Relaxed structures from a DFT study of interstitial O near the interface of amorphous HfO2 on amorphous InGa3Zn2O8

They can include metastable forms and reference structures, such as a clean host or a free molecule. Learned potentials proposed many of the starting structures, and made any amorphous part.

A periodic cell (Ga30Hf40In10O161Zn20), relaxed in r2SCAN:
261
Lattice="11 0 0 0 11 0 0 0 25.96" pbc="T T T"
O 6.31 8.352 0.002
Ga 0.839 4.857 0.208
O 0.6 1.316 0.371
Ga 1.798 9.32 0.559
O 4.496 5.723 0.731
O 4.26 10.981 0.668
O 0.587 7.961 0.771
O 3.449 8.446 0.928
Zn 4.732 1.887 0.979
O 10.231 5.812 0.975
In 9.701 2.425 1.092
O 7.643 9.961 1.34
Zn 7.234 0.851 1.713
O 1.806 5.486 1.707
O 7.161 5.851 1.701
Zn 7.066 7.955 1.795
In 9.742 9.833 1.837
O 0.996 10.332 1.927
Ga 1.371 1.274 2.119
O 6.189 2.602 2.138
Zn 5.696 4.562 2.091
Ga 4.48 9.761 2.099
O 3.125 2.011 2.17
Ga 0.478 6.761 2.28
O 9.038 7.79 2.311
O 0.557 3.012 2.386
O 9.305 0.86 2.48
Ga 8.873 5.576 2.52
In 3.44 6.753 2.47
O 8.857 3.698 2.555
Zn 2.609 3.822 2.7
O 5.214 8.062 2.861
O 5.736 0.046 2.995
O 1.673 7.847 3.163
O 4.22 4.883 3.372
O 3.31 10.154 3.472
Zn 7.529 2.828 3.632
O 10.56 5.783 3.574
Zn 4.029 0.999 3.696
Ga 1.472 9.652 3.733
Ga 0.149 4.056 3.888
O 10.279 9.639 3.993
O 1.15 0.739 4.053
O 8.135 6.05 4.26
In 10.063 0.794 4.509
In 9.05 7.932 4.477
Ga 6.726 10.633 4.468
O 1.88 4.252 4.566
Ga 5.438 7.864 4.708
O 7.091 8.869 4.681
O 7.992 0.968 4.928
O 3.449 6.88 4.863
O 10.21 2.958 5.027
O 6.574 3.549 5.085
Ga 3.45 5.031 5.161
O 3.668 1.968 5.253
Ga 7.199 5.176 5.534
O 1.604 9.308 5.594
O 5.873 6.415 5.712
O 5.853 0.217 5.979
In 1.895 1.225 6.004
Ga 2.739 8.005 6.117
Zn 5.046 2.885 6.167
O 4.559 8.672 6.329
O 9.72 7.879 6.443
O 10.802 0.314 6.544
Zn 10.992 9.301 6.672
Ga 7.435 1.086 6.763
Ga 10.431 3.385 6.796
O 4.06 4.511 6.833
Ga 4.73 10.352 7.117
O 7.934 5.171 7.25
O 1.05 2.644 7.286
O 10.529 5.131 7.292
O 3.026 0.003 7.374
Zn 5.649 7.222 7.403
O 6.3 2.31 7.562
O 9.074 2.297 7.553
Ga 9.118 6.591 7.61
O 2.027 7.402 7.699
O 8.3 10.728 7.764
Ga 9.909 0.611 8.191
O 7.395 7.619 8.233
Zn 0.924 5.857 8.284
O 0.379 9.798 8.639
O 5.771 10.369 8.618
In 7.689 3.591 8.659
Ga 4.194 4.658 8.767
O 4.542 6.638 8.863
Ga 7.448 9.395 8.86
Ga 2.18 10.318 8.87
Zn 1.768 2.658 8.991
O 3.765 2.861 9.135
Zn 5.449 1.549 9.168
O 10.188 6.888 9.203
Ga 2.853 7.369 9.438
O 3.454 9.163 9.529
O 6.007 4.604 9.57
O 2.373 5.44 9.59
O 1.942 0.771 9.922
O 9.892 0.99 10.012
Ga 10.719 8.677 10.006
O 7.176 2.032 10.07
O 8.937 9.302 10.124
In 6.332 6.624 10.162
O 8.848 4.162 10.428
O 6.419 8.815 10.493
O 1.343 7.8 10.579
Ga 4.858 9.893 10.621
O 1.112 3.136 10.721
Ga 9.539 5.872 10.674
O 4.832 0.713 10.757
Ga 8.305 0.92 11.008
Zn 0.486 0.461 11.096
In 3.289 1.983 11.191
O 8.134 6.852 11.212
Ga 1.821 4.776 11.407
Zn 7.189 3.462 11.516
O 3.515 4 11.701
O 10.959 5.322 11.675
Ga 7.942 8.797 11.706
O 5 6.67 11.776
O 0.114 9.594 11.792
In 10.249 3.158 12.015
O 7.733 10.66 12.21
O 4.471 9.393 12.333
O 8.312 2.107 12.496
Ga 4.69 5.072 12.512
Ga 1.146 8.035 12.47
O 10.936 1.298 12.746
O 2.087 6.299 12.824
O 2.766 0.919 12.883
O 6.241 4.191 12.932
Zn 5.618 8.041 13.049
O 1.213 3.699 13.303
O 10.573 7.408 13.37
O 7.513 8.223 13.406
Zn 10.431 10.391 13.406
Zn 3.388 10.212 13.597
O 9.658 4.228 13.806
Hf 0.224 5.513 13.859
O 2.117 8.618 14.015
Hf 7.504 0.816 14.1
Hf 1.501 1.884 14.088
O 4.315 5.28 14.364
Zn 8.912 7.418 14.489
O 5.8 2.07 14.693
Hf 3.109 6.924 14.702
O 9.006 10.625 14.668
O 4.877 7.933 14.857
O 0.676 10.856 14.884
Hf 5.804 4.074 14.993
O 8.538 2.079 15.35
O 6.181 10.632 15.29
O 3.026 2.438 15.413
O 1.657 5.607 15.36
O 3.388 10.614 15.512
O 7.401 5.065 15.588
O 10.083 5.976 15.629
O 0.35 2.253 15.736
Hf 9.211 3.999 15.83
Hf 10.032 0.676 16.142
Hf 4.643 1.075 16.074
O 7.956 7.937 16.137
Hf 6.165 8.765 16.155
Hf 1.652 9.66 16.304
O 2.655 7.687 16.596
O 0.029 8.183 16.695
Hf 1.846 3.112 17.044
O 5.435 3.97 16.984
O 10.972 4.16 17.077
Hf 0.724 6.246 17.066
O 5.467 7.147 17.44
O 0.413 10.809 17.425
O 8.976 10.318 17.487
O 5.924 1.2 17.659
O 8.462 4.208 17.718
Hf 9.29 8.391 17.688
O 3.54 1.994 17.806
Hf 6.896 5.623 17.771
O 9.624 1.753 17.887
O 2.179 4.915 17.993
O 5.16 9.645 18.01
O 2.776 10.034 17.968
O 6.658 9.475 18.123
Hf 3.7 7.992 18.45
O 1.186 2.103 18.616
O 8.262 6.858 18.696
Hf 5.274 2.918 18.761
Hf 10.111 3.505 18.884
O 10.736 5.859 18.88
O 1.66 7.543 18.984
Hf 10.098 0.167 19.138
Hf 2.629 0.687 19.231
Hf 6.386 0.117 19.413
O 6.104 4.797 19.388
O 10.229 8.804 19.431
O 3.812 6.343 19.632
O 6.891 2.144 19.82
Hf 1.732 5.64 19.922
O 4.56 0.957 20.012
O 0.928 10.8 20.103
O 8.312 10.786 20.124
O 3.37 9.156 20.188
O 8.891 4.422 20.255
O 9.954 1.887 20.392
O 4.212 3.458 20.43
O 0.63 3.976 20.394
Hf 9.453 6.382 20.452
Hf 1.058 8.819 20.55
O 2.342 1.689 21.147
O 6.156 9.848 21.087
Hf 4.691 5.332 21.195
O 0.366 6.857 21.246
Hf 7.572 3.295 21.323
O 8.134 7.692 21.311
Hf 0.517 2.286 21.542
O 2.622 5.645 21.748
Hf 8.153 9.638 21.82
Hf 4.404 9.057 21.913
O 10.331 9.563 21.912
Hf 4.159 2.031 22.033
O 6.602 4.916 21.977
O 5.313 7.189 21.997
O 2.228 8.499 22.276
O 9.104 5.655 22.435
O 6.189 2.145 22.514
O 4.153 10.992 22.544
O 8.668 2.813 22.948
O 4.189 3.994 22.906
Hf 7.241 6.686 22.934
Hf 1.59 6.789 23.103
O 0.446 0.94 23.24
O 0.41 3.482 23.156
O 7.247 8.682 23.509
O 8.691 10.747 23.523
Hf 10.684 10.157 23.762
Hf 9.617 4.389 23.914
O 0.203 8.173 23.948
O 3.14 1.738 24.063
O 4.295 8.932 24.058
Hf 7.072 2.178 24.412
O 3.082 6.379 24.412
O 0.283 5.791 24.541
O 5.78 5.958 24.454
Hf 3.879 10.864 24.571
O 6.046 0.294 24.684
Hf 1.232 2.209 24.673
O 8.482 6.47 24.703
Hf 4.109 4.487 24.803
O 1.886 10.245 24.95
O 8.006 3.878 25.108
Hf 7.485 9.959 25.166
O 5.392 2.998 25.398
Hf 4.633 7.45 25.372
Hf 10.138 7.356 25.43
O 2.303 3.841 25.491
O 10.647 3.498 25.554
O 9.592 9.409 25.566
Zn 7.162 5.452 25.805
O 8.18 1.24 25.886

A periodic cell (Ga30Hf40In10O161Zn20), relaxed in r2SCAN:
261
Lattice="11 0 0 0 11 0 0 0 25.96" pbc="T T T"
O 6.292 8.394 0.025
Ga 0.877 4.846 0.2
O 0.628 1.32 0.366
Ga 1.82 9.345 0.554
O 4.519 5.741 0.744
O 4.278 10.985 0.662
O 0.557 8.032 0.819
O 3.457 8.454 0.917
Zn 4.77 1.885 0.986
O 10.281 5.827 0.954
In 9.73 2.439 1.088
O 7.702 9.956 1.345
Zn 7.285 0.854 1.726
O 1.839 5.503 1.691
O 7.183 5.864 1.718
Zn 7.088 7.967 1.797
In 9.792 9.814 1.834
O 1.042 10.359 1.933
Ga 1.402 1.292 2.116
O 6.221 2.616 2.144
Zn 5.716 4.57 2.086
Ga 4.506 9.77 2.092
O 3.157 2.022 2.171
Ga 0.514 6.771 2.278
O 9.047 7.775 2.337
O 0.589 3.03 2.374
O 9.345 0.864 2.47
Ga 8.9 5.609 2.535
In 3.472 6.762 2.471
O 8.897 3.723 2.554
Zn 2.636 3.834 2.698
O 5.235 8.076 2.861
O 5.771 0.056 2.978
O 1.712 7.857 3.165
O 4.244 4.888 3.376
O 3.349 10.166 3.478
Zn 7.558 2.866 3.629
O 10.594 5.795 3.567
Zn 4.058 1.011 3.7
Ga 1.509 9.669 3.727
Ga 0.166 4.064 3.881
O 10.308 9.646 3.986
O 1.179 0.763 4.052
O 8.178 6.049 4.295
In 10.091 0.803 4.5
In 9.068 7.948 4.49
Ga 6.753 10.653 4.461
O 1.898 4.256 4.563
Ga 5.462 7.883 4.709
O 7.111 8.889 4.686
O 8.025 0.981 4.926
O 3.471 6.885 4.864
O 10.23 2.969 5.027
O 6.609 3.557 5.101
Ga 3.468 5.036 5.158
O 3.691 1.987 5.254
Ga 7.217 5.188 5.559
O 1.622 9.332 5.585
O 5.896 6.436 5.715
O 5.87 0.255 5.957
In 1.907 1.269 6.002
Ga 2.754 8.026 6.094
Zn 5.073 2.896 6.176
O 4.57 8.697 6.317
O 10.825 0.346 6.543
O 9.741 7.908 6.452
Zn 0.013 9.333 6.665
Ga 7.468 1.114 6.758
Ga 10.431 3.407 6.798
O 4.084 4.529 6.831
Ga 4.733 10.388 7.085
O 1.058 2.681 7.293
O 7.931 5.19 7.285
O 10.519 5.158 7.277
O 3.029 0.032 7.374
Zn 5.645 7.239 7.406
O 6.325 2.321 7.572
O 9.096 2.318 7.581
Ga 9.109 6.625 7.614
O 2.023 7.444 7.676
O 8.331 10.763 7.769
Ga 9.95 0.626 8.213
Zn 0.915 5.9 8.246
O 7.403 7.657 8.204
O 0.369 9.855 8.644
O 5.79 10.409 8.572
In 7.688 3.603 8.698
Ga 4.202 4.668 8.761
Ga 7.436 9.428 8.824
O 4.539 6.665 8.873
Ga 2.187 10.354 8.876
Zn 1.757 2.669 9.003
O 3.766 2.864 9.105
Zn 5.498 1.498 9.159
O 10.198 6.921 9.197
Ga 2.842 7.405 9.404
O 3.461 9.189 9.524
O 5.994 4.623 9.56
O 2.356 5.477 9.552
O 1.955 0.789 9.955
Ga 10.698 8.723 10.004
O 9.934 1.022 10.053
O 7.175 2.051 10.104
O 8.917 9.371 10.116
In 6.335 6.629 10.159
O 8.834 4.164 10.475
O 6.388 8.818 10.451
O 1.342 7.875 10.552
O 4.837 0.688 10.748
Ga 9.559 5.87 10.662
Ga 4.839 9.873 10.668
O 1.152 3.152 10.753
Ga 8.308 0.902 10.982
In 3.354 2.046 11.138
O 8.161 6.881 11.14
Zn 0.532 0.492 11.174
Ga 1.859 4.851 11.367
Zn 7.254 3.46 11.627
O 3.546 4.074 11.627
O 10.991 5.314 11.641
Ga 7.903 8.822 11.654
O 0.086 9.642 11.816
O 5.164 6.626 11.878
In 10.331 3.105 12.029
O 7.597 10.69 12.167
Ga 1.174 8.081 12.44
O 4.434 9.33 12.368
O 8.421 2.059 12.488
Ga 4.787 5.011 12.529
O 2.107 6.361 12.764
O 2.939 1.061 12.902
O 0.124 1.298 12.91
O 6.095 3.851 13.046
Zn 5.649 8.042 13.175
O 1.286 3.768 13.334
O 10.618 7.417 13.277
O 7.554 8.201 13.326
Zn 10.362 10.453 13.432
Zn 3.414 10.272 13.591
O 9.656 4.221 13.735
Hf 0.216 5.526 13.811
Hf 7.38 0.888 14.035
O 2.101 8.653 14.032
Hf 1.776 2.058 14.142
O 4.224 5.266 14.312
Zn 9.026 7.547 14.353
O 8.851 10.782 14.638
Hf 3.13 6.934 14.661
O 5.702 1.904 14.891
O 4.899 7.908 14.961
O 0.25 10.495 15.146
Hf 5.362 3.853 15.179
O 6.101 10.518 15.203
O 8.502 2.176 15.317
O 1.598 5.719 15.302
O 3.011 10.846 15.406
O 3.165 2.825 15.498
O 9.98 6.001 15.511
O 7.053 4.922 15.582
Hf 8.914 4.176 15.695
O 0.645 1.924 15.822
O 8.309 8.732 15.798
Hf 9.925 0.833 16.087
Hf 4.687 0.654 16.244
Hf 1.522 9.426 16.168
O 7.814 7.441 16.4
Hf 6.144 8.796 16.382
O 2.651 7.656 16.581
O 10.94 8.076 16.826
O 10.916 4.068 16.92
Hf 0.595 6.162 17.019
Hf 1.861 2.98 17.175
O 5.295 3.98 17.182
O 4.692 9.776 17.427
O 5.416 7.204 17.628
O 9.899 10.403 17.557
O 6.01 1.15 17.711
O 8.415 4.336 17.672
O 3.491 1.793 17.88
O 9.547 1.863 17.869
Hf 6.759 5.59 17.869
Hf 9.057 8.464 17.853
O 2.069 10.11 17.909
O 2.114 4.843 17.983
O 7.292 9.546 18.082
Hf 3.638 8.081 18.403
O 1.04 1.791 18.641
Hf 10.046 3.663 18.831
O 8.151 6.803 18.818
Hf 5.264 2.788 18.859
O 10.719 5.77 18.866
O 1.663 7.558 19.049
Hf 10.148 0.476 19.246
Hf 2.684 0.481 19.343
Hf 6.544 0.01 19.367
O 6.09 4.716 19.507
O 10.091 8.421 19.599
O 3.813 6.407 19.651
O 6.962 2.099 19.847
Hf 1.775 5.65 19.907
O 4.665 0.933 20.021
O 3.456 9.439 20.016
O 8.848 4.496 20.228
O 0.806 10.755 20.201
O 8.451 10.828 20.179
O 0.717 3.936 20.303
O 9.863 2.111 20.471
O 4.158 3.426 20.451
Hf 9.433 6.454 20.462
Hf 0.893 8.754 20.555
O 6.212 9.794 21.025
O 2.366 1.6 21.145
Hf 4.723 5.317 21.189
Hf 7.635 3.286 21.322
O 0.389 6.767 21.291
O 8.098 7.689 21.386
Hf 0.568 2.342 21.515
O 2.65 5.582 21.745
Hf 4.405 9.048 21.855
Hf 8.165 9.628 21.872
Hf 4.203 2.01 22.03
O 6.622 4.901 22.024
O 5.309 7.183 22.005
O 10.311 9.466 21.986
O 2.311 8.431 22.095
O 6.221 2.141 22.52
O 9.108 5.647 22.456
O 4.214 10.958 22.526
O 4.231 3.976 22.918
O 8.692 2.808 22.982
Hf 7.243 6.668 22.962
O 0.467 3.492 23.133
Hf 1.649 6.762 23.076
O 0.444 0.947 23.229
O 7.237 8.702 23.538
O 8.711 10.765 23.538
Hf 10.715 10.165 23.791
Hf 9.646 4.385 23.909
O 3.174 1.711 24.035
O 0.36 8.201 23.983
O 4.284 8.914 24.017
Hf 7.101 2.192 24.417
O 3.117 6.36 24.407
O 0.327 5.786 24.515
O 5.806 5.965 24.485
Hf 3.926 10.851 24.558
O 6.07 0.3 24.689
Hf 1.269 2.188 24.66
O 8.512 6.522 24.726
Hf 4.145 4.484 24.803
O 1.911 10.278 24.947
O 8.038 3.902 25.117
Hf 7.512 9.968 25.177
O 5.423 3 25.41
Hf 10.21 7.35 25.402
Hf 4.646 7.458 25.369
O 10.686 3.494 25.538
O 2.338 3.824 25.485
O 9.626 9.405 25.54
Zn 7.21 5.475 25.824
O 8.202 1.253 25.896

A periodic cell (Ga30Hf40In10O161Zn20), relaxed in r2SCAN:
261
Lattice="11 0 0 0 11 0 0 0 25.96" pbc="T T T"
O 6.201 8.445 0.038
Ga 0.849 4.836 0.177
O 0.626 1.328 0.407
Ga 1.778 9.371 0.553
O 4.258 10.988 0.666
O 4.484 5.737 0.76
O 10.251 5.83 0.936
O 0.445 8.111 0.855
O 3.399 8.456 0.924
Zn 4.768 1.88 0.997
In 9.742 2.438 1.109
O 7.709 9.96 1.301
Zn 7.289 0.848 1.695
O 1.807 5.518 1.662
O 7.157 5.857 1.71
Zn 7.064 7.974 1.771
In 9.794 9.797 1.806
O 1.055 10.378 1.957
Ga 1.41 1.298 2.147
O 6.217 2.618 2.143
Zn 5.693 4.569 2.081
Ga 4.488 9.766 2.089
O 3.159 2.032 2.187
Ga 0.49 6.781 2.259
O 8.999 7.773 2.338
O 0.589 3.043 2.386
O 9.338 0.851 2.465
Ga 8.875 5.621 2.53
In 3.448 6.76 2.481
O 8.895 3.731 2.557
Zn 2.615 3.845 2.7
O 5.217 8.075 2.855
O 5.771 0.052 2.962
O 1.695 7.851 3.158
O 4.225 4.889 3.383
O 3.351 10.163 3.495
Zn 7.549 2.865 3.621
O 10.576 5.811 3.554
Zn 4.063 1.01 3.708
Ga 1.507 9.66 3.734
Ga 0.146 4.082 3.881
O 10.305 9.639 3.973
O 1.173 0.769 4.071
O 8.166 6.052 4.294
Ga 6.746 10.653 4.449
In 10.083 0.794 4.494
In 9.054 7.953 4.487
O 1.878 4.279 4.569
Ga 5.446 7.882 4.705
O 7.095 8.89 4.69
O 8.016 0.983 4.915
O 3.463 6.893 4.87
O 10.228 2.971 5.025
O 6.607 3.556 5.102
O 3.682 2.004 5.249
Ga 3.454 5.043 5.167
Ga 7.209 5.191 5.554
O 1.618 9.322 5.593
O 5.883 6.433 5.713
O 5.857 0.263 5.945
In 1.904 1.28 6.007
Ga 2.754 8.024 6.115
Zn 5.062 2.911 6.17
O 4.57 8.698 6.326
O 9.739 7.912 6.447
O 10.815 0.341 6.544
Ga 7.446 1.128 6.74
Zn 0.011 9.332 6.673
Ga 10.434 3.415 6.791
O 4.069 4.533 6.843
Ga 4.735 10.393 7.083
O 1.047 2.674 7.309
O 7.939 5.199 7.274
O 10.535 5.161 7.282
O 3.033 0.042 7.369
Zn 5.656 7.246 7.402
O 6.313 2.334 7.567
O 9.082 2.331 7.557
Ga 9.125 6.626 7.612
O 2.04 7.425 7.697
O 8.312 10.773 7.747
Ga 9.922 0.649 8.186
O 7.412 7.661 8.199
Zn 0.936 5.881 8.269
O 0.402 9.831 8.643
O 5.781 10.42 8.578
In 7.692 3.617 8.676
Ga 4.207 4.676 8.776
Ga 7.45 9.436 8.811
O 4.555 6.667 8.874
Ga 2.201 10.357 8.87
Zn 1.768 2.687 9.012
O 3.772 2.876 9.133
Zn 5.473 1.54 9.161
O 10.224 6.914 9.196
Ga 2.86 7.399 9.428
O 3.468 9.19 9.524
O 6.011 4.631 9.581
O 2.38 5.471 9.591
O 1.958 0.793 9.947
O 9.913 1.028 10.016
Ga 10.735 8.704 9.998
O 7.173 2.074 10.091
O 8.959 9.359 10.085
In 6.342 6.651 10.165
O 8.874 4.172 10.442
O 6.43 8.85 10.438
O 1.359 7.848 10.582
Ga 4.866 9.897 10.63
Ga 9.579 5.881 10.663
O 4.846 0.714 10.758
O 1.155 3.16 10.761
Ga 8.317 0.961 10.999
Zn 0.493 0.479 11.11
O 8.171 6.88 11.135
In 3.327 2.018 11.177
Ga 1.863 4.825 11.419
Zn 7.234 3.497 11.562
Ga 7.957 8.845 11.624
O 3.564 4.043 11.678
O 10.986 5.333 11.693
O 5.095 6.692 11.841
O 0.115 9.627 11.829
In 10.289 3.175 12.033
O 7.698 10.712 12.191
O 4.49 9.359 12.333
O 8.378 2.127 12.496
Ga 4.748 5.084 12.521
Ga 1.183 8.059 12.47
O 0.033 1.331 12.798
O 2.128 6.342 12.817
O 2.876 0.978 12.919
O 6.243 4.138 13
Zn 5.692 8.08 13.149
O 1.311 3.757 13.337
O 7.585 8.262 13.287
O 10.632 7.425 13.37
Zn 10.452 10.455 13.444
Zn 3.494 10.245 13.601
O 9.72 4.218 13.835
Hf 0.266 5.538 13.889
O 2.139 8.644 14.043
Hf 7.461 0.824 14.078
Hf 1.623 1.968 14.088
O 4.283 5.255 14.366
Zn 8.992 7.581 14.398
O 5.768 2.031 14.696
Hf 3.203 6.958 14.716
O 9.009 10.745 14.699
O 4.968 7.956 14.94
Hf 5.688 4.008 15.048
O 0.629 10.871 15.002
O 8.504 2.182 15.333
O 6.173 10.623 15.261
O 1.664 5.72 15.393
O 3.1 2.487 15.484
O 3.363 10.587 15.5
O 7.259 5.061 15.637
O 10.069 5.983 15.614
O 0.473 2.246 15.75
Hf 9.09 4.161 15.83
O 8.114 8.244 15.924
Hf 10.007 0.93 16.072
Hf 4.642 0.993 16.093
Hf 1.622 9.502 16.123
Hf 6.235 8.851 16.392
O 2.786 7.728 16.586
O 0.096 8.128 16.624
O 5.363 3.909 17.076
O 10.922 4.127 17.068
Hf 0.645 6.194 17.109
Hf 1.854 3 17.153
O 10.312 10.443 17.43
O 5.508 7.13 17.497
O 5.946 1.173 17.614
Hf 9.28 8.654 17.571
O 8.389 4.187 17.78
Hf 6.703 5.457 17.833
O 8.302 6.839 17.844
O 3.487 1.838 17.868
O 9.518 1.807 17.876
O 5.021 9.646 17.945
O 7.572 9.745 17.878
O 2.23 10.084 17.872
O 2.164 4.834 18.003
Hf 3.728 8.049 18.419
O 1.061 1.797 18.556
Hf 5.228 2.737 18.861
Hf 10.046 3.622 18.913
O 10.706 5.734 18.958
O 1.655 7.475 18.969
Hf 10.058 0.402 19.243
O 7.86 6.573 19.203
Hf 6.425 10.882 19.203
Hf 2.666 0.47 19.302
O 10.076 8.357 19.463
O 6.084 4.552 19.555
O 3.869 6.39 19.648
O 6.9 1.999 19.822
Hf 1.796 5.596 19.93
O 4.606 0.899 19.983
O 3.272 9.375 20.083
O 0.77 10.729 20.109
O 8.371 10.771 20.124
O 0.766 3.876 20.336
O 9.908 2.026 20.442
O 8.941 4.439 20.413
O 4.089 3.4 20.463
Hf 0.941 8.737 20.489
Hf 9.491 6.426 20.594
O 6.136 9.708 20.907
O 2.345 1.505 21.157
Hf 4.729 5.286 21.213
Hf 7.512 3.264 21.262
O 0.425 6.769 21.291
O 8.117 7.681 21.438
Hf 0.574 2.26 21.523
O 2.666 5.603 21.757
Hf 8.08 9.627 21.811
Hf 4.362 9.031 21.863
O 10.283 9.451 21.902
Hf 4.17 1.986 22.029
O 6.63 4.927 22.044
O 5.264 7.163 22.023
O 2.255 8.443 22.133
O 6.18 2.145 22.518
O 4.257 10.942 22.536
O 9.144 5.749 22.608
O 8.66 2.776 22.895
O 4.219 3.963 22.928
Hf 7.191 6.71 23.013
O 0.506 3.441 23.125
Hf 1.633 6.77 23.095
O 0.408 0.923 23.238
O 7.045 8.769 23.463
O 8.666 10.728 23.479
Hf 10.661 10.129 23.723
Hf 9.687 4.269 23.822
O 3.168 1.69 24.02
O 0.334 8.193 23.98
O 4.202 8.895 24.026
Hf 7.082 2.221 24.411
O 3.07 6.339 24.438
O 0.284 5.773 24.508
O 5.757 5.969 24.503
Hf 3.927 10.836 24.567
O 6.072 0.323 24.715
Hf 1.273 2.132 24.683
Hf 4.121 4.479 24.812
O 8.343 6.821 24.826
O 8.025 3.984 24.999
O 1.897 10.317 24.957
Hf 7.483 9.936 25.134
O 5.417 3.012 25.421
Hf 10.164 7.345 25.39
Hf 4.589 7.455 25.389
O 10.664 3.47 25.517
O 2.315 3.794 25.486
O 9.603 9.437 25.488
Zn 7.217 5.507 25.811
O 8.208 1.336 25.885
